(101) surface of α-cristobalite SiO2 with 4.9 Q³ silanols/nm², band of the bend of OH bonded to Si (mixed with the Si-O stretch of OH bonded to Si; motion of the slab's own bonds; 2 modes per cell) at the reacting site after the step O-MoOCl3* + H → O-MoOCl2* + HCl (earlier: MoOCl4 binds at O-H and loses Cl as HCl), 1.6 nm² cell by rev-vdW-DF2 (remark: not checked against measurements; the product may have lower forms) → surface-normal component of the infrared intensity per cell 260 km/mol